Computed values

optB88-vdW//rev-vdW-DF2 predicts that NiCl2 adsorbed on the Ni/Si-terminated NiSi(111) surface (remark: the same calculation in rev-vdW-DF2 missed its lab check on binding energies) has a ΔG of adsorption at 200 °C and a pressure of 10 Pa, harmonic adsorbate model of -2.72 eV, a ΔG of adsorption at 300 °C and a pressure of 10 Pa, harmonic adsorbate model of -2.46 eV and a ΔG of adsorption at 400 °C and a pressure of 10 Pa, harmonic adsorbate model of -2.20 eV.
optB88-vdW//rev-vdW-DF2 gives chd adsorbed on Si-terminated C49-TiSi2(021) (axes a < c < b) (chd: 1,3-cyclohexadiene) (remark: the same calculation in rev-vdW-DF2 missed its lab check on binding energies) a ΔG of adsorption at 200 °C and a pressure of 10 Pa, harmonic adsorbate model of 0.05 eV, a ΔG of adsorption at 300 °C and a pressure of 10 Pa, harmonic adsorbate model of 0.33 eV and a ΔG of adsorption at 400 °C and a pressure of 10 Pa, harmonic adsorbate model of 0.61 eV.
optB88-vdW//rev-vdW-DF2 predicts that EtCpH on Ru(10-15) (EtCpH: 1-ethylcyclopentadiene) (remark: the same calculation in rev-vdW-DF2 missed its lab check on binding energies) has a ΔG of adsorption at 200 °C and a pressure of 10 Pa, harmonic adsorbate model of -1.56 eV, a ΔG of adsorption at 300 °C and a pressure of 10 Pa, harmonic adsorbate model of -1.26 eV and a ΔG of adsorption at 400 °C and a pressure of 10 Pa, harmonic adsorbate model of -0.97 eV.
rev-vdW-DF2 gives AlCl3 adsorbed on the Mo(321) surface (remark: this method missed its lab check on binding energies; some starts fell apart, so it may be short-lived) a ΔG of adsorption at 200 °C and a pressure of 10 Pa, harmonic adsorbate model of -2.24 eV, a ΔG of adsorption at 300 °C and a pressure of 10 Pa, harmonic adsorbate model of -1.99 eV and a ΔG of adsorption at 400 °C and a pressure of 10 Pa, harmonic adsorbate model of -1.73 eV.
optB88-vdW//rev-vdW-DF2 gives CH3F* on Si-terminated Mo3Si(110) (remark: the same calculation in rev-vdW-DF2 missed its lab check on binding energies) a ΔG of adsorption at 200 °C and a pressure of 10 Pa, harmonic adsorbate model of 0.71 eV, a ΔG of adsorption at 300 °C and a pressure of 10 Pa, harmonic adsorbate model of 0.91 eV and a ΔG of adsorption at 400 °C and a pressure of 10 Pa, harmonic adsorbate model of 1.12 eV.
rev-vdW-DF2 gives MoOBr2 on (110)-oriented tetragonal MoSi2 with a mixed Mo/Si terminating layer (remark: this method missed its lab check on binding energies) a ΔG of adsorption at 200 °C and a pressure of 10 Pa, harmonic adsorbate model of -3.29 eV, a ΔG of adsorption at 300 °C and a pressure of 10 Pa, harmonic adsorbate model of -2.98 eV and a ΔG of adsorption at 400 °C and a pressure of 10 Pa, harmonic adsorbate model of -2.67 eV.
RPBE//rev-vdW-DF2 predicts that NH3* on Si-terminated Mo5Si3(110) (remark: the same calculation in rev-vdW-DF2 missed its lab check on binding energies) has a ΔG of adsorption at 200 °C and a pressure of 10 Pa, harmonic adsorbate model of 0.71 eV, a ΔG of adsorption at 300 °C and a pressure of 10 Pa, harmonic adsorbate model of 0.93 eV and a ΔG of adsorption at 400 °C and a pressure of 10 Pa, harmonic adsorbate model of 1.15 eV.
optB88-vdW//rev-vdW-DF2 predicts that Al(CH3)BrCl adsorbed on Al-terminated Al3Ta(110) (remark: the same calculation in rev-vdW-DF2 missed its lab check on binding energies) has a ΔG of adsorption at 200 °C and a pressure of 10 Pa, harmonic adsorbate model of -0.69 eV, a ΔG of adsorption at 300 °C and a pressure of 10 Pa, harmonic adsorbate model of -0.42 eV and a ΔG of adsorption at 400 °C and a pressure of 10 Pa, harmonic adsorbate model of -0.15 eV.
optB88-vdW//rev-vdW-DF2 gives CH3C(CH2)CH3 adsorbed on Al-terminated γ-TiAl(110) (remark: the same calculation in rev-vdW-DF2 missed its lab check on binding energies) a ΔG of adsorption at 200 °C and a pressure of 10 Pa, harmonic adsorbate model of 0.59 eV, a ΔG of adsorption at 300 °C and a pressure of 10 Pa, harmonic adsorbate model of 0.82 eV and a ΔG of adsorption at 400 °C and a pressure of 10 Pa, harmonic adsorbate model of 1.04 eV.
optB88-vdW//rev-vdW-DF2 predicts that CoF2 adsorbed on the Co(0001) surface (remark: the same calculation in rev-vdW-DF2 missed its lab check on binding energies) has a ΔG of adsorption at 200 °C and a pressure of 10 Pa, harmonic adsorbate model of -1.48 eV, a ΔG of adsorption at 300 °C and a pressure of 10 Pa, harmonic adsorbate model of -1.22 eV and a ΔG of adsorption at 400 °C and a pressure of 10 Pa, harmonic adsorbate model of -0.97 eV.
optB88-vdW//rev-vdW-DF2 gives HCN adsorbed on the Ir(211) surface (remark: the same calculation in rev-vdW-DF2 missed its lab check on binding energies) a ΔG of adsorption at 200 °C and a pressure of 10 Pa, harmonic adsorbate model of -0.73 eV, a ΔG of adsorption at 300 °C and a pressure of 10 Pa, harmonic adsorbate model of -0.48 eV and a ΔG of adsorption at 400 °C and a pressure of 10 Pa, harmonic adsorbate model of -0.24 eV.
r2SCAN+rVV10//rev-vdW-DF2 gives CH3 adsorbed on Rh(111) (remark: the same calculation in rev-vdW-DF2 missed its lab check on binding energies; the slab's lower magnetic state isn't used) a ΔG of adsorption at 200 °C and a pressure of 10 Pa, harmonic adsorbate model of -0.94 eV, a ΔG of adsorption at 300 °C and a pressure of 10 Pa, harmonic adsorbate model of -0.70 eV and a ΔG of adsorption at 400 °C and a pressure of 10 Pa, harmonic adsorbate model of -0.46 eV.
r2SCAN+rVV10//rev-vdW-DF2 predicts that Al(CH2CHCH2)Cl2 adsorbed on the Al/Rh-terminated RhAl(110) surface (remark: the same calculation in rev-vdW-DF2 missed its lab check on binding energies) has a ΔG of adsorption at 200 °C and a pressure of 10 Pa, harmonic adsorbate model of -1.38 eV, a ΔG of adsorption at 300 °C and a pressure of 10 Pa, harmonic adsorbate model of -1.08 eV and a ΔG of adsorption at 400 °C and a pressure of 10 Pa, harmonic adsorbate model of -0.78 eV.
optB88-vdW//rev-vdW-DF2 predicts that SiCl4 adsorbed on the Si/Ti-terminated Ti5Si3(0001) surface (remark: the same calculation in rev-vdW-DF2 missed its lab check on binding energies; the program warned about an electronic state; some starts fell apart, so it may be short-lived) has a ΔG of adsorption at 200 °C and a pressure of 10 Pa, harmonic adsorbate model of -1.13 eV, a ΔG of adsorption at 300 °C and a pressure of 10 Pa, harmonic adsorbate model of -0.89 eV and a ΔG of adsorption at 400 °C and a pressure of 10 Pa, harmonic adsorbate model of -0.65 eV.
r2SCAN+rVV10//rev-vdW-DF2 predicts that AlHI2 adsorbed on the Al/Ir-terminated IrAl(110) surface (remark: the same calculation in rev-vdW-DF2 missed its lab check on binding energies; a bond is so stretched that an adsorbate may be little more than its pieces; some starts fell apart, so it may be short-lived) has a ΔG of adsorption at 200 °C and a pressure of 10 Pa, harmonic adsorbate model of -2.34 eV, a ΔG of adsorption at 300 °C and a pressure of 10 Pa, harmonic adsorbate model of -2.07 eV and a ΔG of adsorption at 400 °C and a pressure of 10 Pa, harmonic adsorbate model of -1.81 eV.
optB88-vdW//rev-vdW-DF2 predicts that CH3NCH2 adsorbed on Si-terminated MnP-type RhSi(011) (axes b < a < c) (remark: the same calculation in rev-vdW-DF2 missed its lab check on binding energies) has a ΔG of adsorption at 200 °C and a pressure of 10 Pa, harmonic adsorbate model of -0.22 eV, a ΔG of adsorption at 300 °C and a pressure of 10 Pa, harmonic adsorbate model of 0.02 eV and a ΔG of adsorption at 400 °C and a pressure of 10 Pa, harmonic adsorbate model of 0.27 eV.
rev-vdW-DF2 predicts that cyclo[CH(SiCl3)CHCHCHCH] adsorbed on Ni-terminated δ-Ni2Si(100) (axes b < a < c) (remark: this method missed its lab check on binding energies) has a ΔG of adsorption at 200 °C and a pressure of 10 Pa, harmonic adsorbate model of -0.73 eV, a ΔG of adsorption at 300 °C and a pressure of 10 Pa, harmonic adsorbate model of -0.43 eV and a ΔG of adsorption at 400 °C and a pressure of 10 Pa, harmonic adsorbate model of -0.13 eV.
rev-vdW-DF2 gives CH3CH2CH3 adsorbed on the Al/Ni-terminated NiAl(110) surface (remark: this method missed its lab check on binding energies) a ΔG of adsorption at 200 °C and a pressure of 10 Pa, harmonic adsorbate model of 0.78 eV, a ΔG of adsorption at 300 °C and a pressure of 10 Pa, harmonic adsorbate model of 0.99 eV and a ΔG of adsorption at 400 °C and a pressure of 10 Pa, harmonic adsorbate model of 1.20 eV.
r2SCAN+rVV10//rev-vdW-DF2 gives Co(acac)3 adsorbed on Co/Si-terminated CoSi(100) (acac: acetylacetonate) (remark: the same calculation in rev-vdW-DF2 missed its lab check on binding energies; the slab's lower magnetic state isn't used) a ΔG of adsorption at 200 °C and a pressure of 10 Pa, harmonic adsorbate model of -0.89 eV, a ΔG of adsorption at 300 °C and a pressure of 10 Pa, harmonic adsorbate model of -0.53 eV and a ΔG of adsorption at 400 °C and a pressure of 10 Pa, harmonic adsorbate model of -0.18 eV.
RPBE//rev-vdW-DF2 predicts that AlCl adsorbed on the Ni(111) surface (remark: the same calculation in rev-vdW-DF2 missed its lab check on binding energies) has a ΔG of adsorption at 200 °C and a pressure of 10 Pa, harmonic adsorbate model of -1.33 eV, a ΔG of adsorption at 300 °C and a pressure of 10 Pa, harmonic adsorbate model of -1.10 eV and a ΔG of adsorption at 400 °C and a pressure of 10 Pa, harmonic adsorbate model of -0.87 eV.
optB88-vdW//rev-vdW-DF2 predicts that MeCpH adsorbed on Al/Sc-terminated Al3Sc(111) (MeCpH: 1-methylcyclopentadiene) (remark: the same calculation in rev-vdW-DF2 missed its lab check on binding energies) has a ΔG of adsorption at 200 °C and a pressure of 10 Pa, harmonic adsorbate model of 0.12 eV, a ΔG of adsorption at 300 °C and a pressure of 10 Pa, harmonic adsorbate model of 0.40 eV and a ΔG of adsorption at 400 °C and a pressure of 10 Pa, harmonic adsorbate model of 0.67 eV.
RPBE//rev-vdW-DF2 gives AlH2Cp adsorbed on Al-terminated RuAl(100) (remark: the same calculation in rev-vdW-DF2 missed its lab check on binding energies) a ΔG of adsorption at 200 °C and a pressure of 10 Pa, harmonic adsorbate model of -0.18 eV, a ΔG of adsorption at 300 °C and a pressure of 10 Pa, harmonic adsorbate model of 0.11 eV and a ΔG of adsorption at 400 °C and a pressure of 10 Pa, harmonic adsorbate model of 0.39 eV.
optB88-vdW//rev-vdW-DF2 predicts that AlH2Cl adsorbed on the W(110) surface (remark: the same calculation in rev-vdW-DF2 missed its lab check on binding energies; some starts fell apart, so it may be short-lived) has a ΔG of adsorption at 200 °C and a pressure of 10 Pa, harmonic adsorbate model of -2.00 eV, a ΔG of adsorption at 300 °C and a pressure of 10 Pa, harmonic adsorbate model of -1.75 eV and a ΔG of adsorption at 400 °C and a pressure of 10 Pa, harmonic adsorbate model of -1.50 eV.
RPBE//rev-vdW-DF2 predicts that NO* on Si-terminated NbSi2(10-12) (remark: the same calculation in rev-vdW-DF2 missed its lab check on binding energies; the surface itself rearranges; some starts fell apart, so it may be short-lived) has a ΔG of adsorption at 200 °C and a pressure of 10 Pa, harmonic adsorbate model of -0.71 eV, a ΔG of adsorption at 300 °C and a pressure of 10 Pa, harmonic adsorbate model of -0.45 eV and a ΔG of adsorption at 400 °C and a pressure of 10 Pa, harmonic adsorbate model of -0.19 eV.